Computed values

## SrMg14MnO16 in Pmmm
r2SCAN+U results
largest sphere-integrated spin magnetisation: 4.02 μB

## Ba2RuOF6 in Cc
r²SCAN results
hole effective mass along the c axis: 0.058 mₑ